clean (110) surface of tungsten, reaction Hf(NMe2)4 → Hf(NMe2)3* + NMe2* (Hf(NMe2)4 = tetrakis(dimethylamido)hafnium) at a full inhibitor layer of thiophene (bound by thiophene → C4H4S*; 2.7 per nm²), 1.48 nm² cell, gas at 10 Pa
functional: transition-state theory on r2SCAN+rVV10
remark: not checked against measurements; with estimated vibrations
base-10 logarithm of the Arrhenius A factor for reaction from the adsorbed precursor state in s⁻¹ at 250 °C: 8.2
log k (base 10, k in s⁻¹) for the surface reaction from the adsorbed state at 250 °C: -6.5

dried a-SiO2 with strained, exposed Si sites and 1.4 free OH/nm², reaction [C6H5N]H* + MoO2Cl2 → [C6H5N]MoO2Cl* + HCl at a full inhibitor layer of aniline (bound by aniline → C6H6N* + H*; 1.4 per nm²), less one molecule per cell,, 1.45 nm² cell, gas at 10 Pa
functional: transition-state theory on r2SCAN+rVV10
remark: not checked against measurements; one patch of a glass that a learned potential made; the slab has a lower form; with estimated vibrations
base-10 logarithm of the Arrhenius A factor for reaction from the adsorbed precursor state in s⁻¹ at 400 °C: 13.2
log k (base 10, k in s⁻¹) for the surface reaction from the adsorbed state at 400 °C: 3.0

bare Cu(111), reaction FC6H4NH2 → C6H5FN* + H* (by C-H scission), 0.88 nm² cell, gas at 10 Pa
functional: transition-state theory on r2SCAN+rVV10
remark: this method missed its lab check on sticking probabilities
base-10 logarithm of the Arrhenius A factor for reaction from the adsorbed precursor state in s⁻¹ at 250 °C: 12.8
log k (base 10, k in s⁻¹) for the surface reaction from the adsorbed state at 250 °C: 0.5

clean (0001) surface of ruthenium, reaction [C4H11O3P]* + Ru(tmm)(CO)3 → [C4H11O3P]Ru(tmm)(CO)2* + CO (Ru(tmm)(CO)3 = tricarbonyl(trimethylenemethane)ruthenium) at a full inhibitor layer of butylphosphonic acid (bound by BuPO3H2 → PC4H10O3* + ½ H2; 5.7 per nm²), 1.57 nm² cell, gas at 10 Pa
functional: transition-state theory on r2SCAN+rVV10
remark: not checked against measurements; from a constrained structure, not a true saddle; the reference layer relaxed to a lower form; with estimated vibrations
base-10 logarithm of the Arrhenius A factor for reaction from the adsorbed precursor state in s⁻¹ at 250 °C: 12.5
log k (base 10, k in s⁻¹) for the surface reaction from the adsorbed state at 250 °C: -50.8